Computed values

transition-state theory on r2SCAN+rVV10 run on bare TiN(100), tricarbonyl(1,3-cyclohexadiene)ruthenium adsorbed on a full inhibitor layer of butanal (bound by butanal → C4H7O* + ½ H2; 5.6 per nm²), less one molecule per cell,, 1.78 nm² cell (remark: not checked against measurements; its electronic state is in doubt; with estimated vibrations) finished: log10[k_des,mol (s⁻¹)] at 150 °C = 11.8
ωB97X-D3(BJ) run on gaseous Sr(allyl)⁻, singlet, anion of: (allyl)strontium finished: q_Hirshfeld(Sr) = -0.40 e, allyl Hirshfeld charge = -0.60 e
r2SCAN on r2SCAN+rVV10 geometries run on clean W(110) surface, C atom (bonded to H and 2 C, and to 2 W of the surface; C-C 1.48 to 1.52 Å, C-surface W 2.29 to 2.49 Å) of intact adsorbed RuCp2, areal coverage of 0.88 per square nanometer (remark: partly dissociated, with a bond stretched by over 18%) finished: ground-state QTAIM charge of C = -0.38 e, C Bader charge (core-hole state, incl. hole charge) = -1.16 e, Bader electrons gained by the adsorbate upon core-hole creation (overestimates the charge transfer) = 0.80
RPBE//r2SCAN+rVV10 run on native-oxide model for ruthenium consisting of a disordered RuO2 layer on Ru(0001) with 3.8 OH per square nanometre, reaction Hf(NMe2)4 → C8H23HfN4* + H* (by C-H scission; Hf(NMe2)4 = tetrakis(dimethylamido)hafnium), slab cell with a surface area of 1.57 nm² (remark: r2SCAN+rVV10 missed its lab check on barriers; a structure isn't fully relaxed; includes a change of the surface's moments; includes a rearrangement of the surface; its electronic state is in doubt; one patch of a glass that a learned potential made) finished: surface reaction barrier starting from the adsorbed state = 1.53 eV
r2SCAN+rVV10 run on single Co atom on unsupported graphene with a six-carbon pore, one hexagon in size, whose 6 pore-edge atoms are substituted by O (remark: not checked against measurements; assumes that the spin changes freely) finished: penetration barrier through the sheet from the landing site = 1.19 eV
optB88-vdW//rev-vdW-DF2 run on decomposition SiCl2I* → SiCl2* + I* over Ni-terminated δ-Ni2Si(100), indexed with b < a < c (remark: not checked against measurements; a bond is so stretched that an adsorbate may be little more than its pieces) finished: ΔE of reaction with adsorbates at infinite separation = -0.26 eV
HSE06 run on bixbyite diindium trioxide, point defect Pd_{In}, indium site of S6 point symmetry, defect with charge +1 e finished: d(Pd–O) for the 6 closest O atoms = 2.02 Å, Pd–O stretching force constant for the 6 nearest O neighbors = 7.8 eV/Å²
r2SCAN run on amorphous In-Zn mixed oxide with a molar In-to-Zn ratio of 1:3, O atom (bonded to 1 In and 3 Zn; 3.68 Å from the defect) at interstitial H (charge -1; as H on metal; nearest metals Zn at 1.7 Å, Zn at 1.7 Å, Zn at 2.6 Å, In at 3.0 Å and Zn at 3.1 Å) (remark: such values missed their lab check; a learned potential made the glass; usually not the lowest form at this charge; includes a lasting rearrangement of the glass) finished: nuclear quadrupole coupling constant C_Q of ¹⁷O = 2.73 MHz, EFG tensor asymmetry = 0.56